HSE06 predicts that K3AuO2 [Pnnm, No. 58] has a computed band gap of 3.17 eV.
r²SCAN gives Na3Fe2O2S2 [C2/c, No. 15] a computed band gap of 1.54 eV.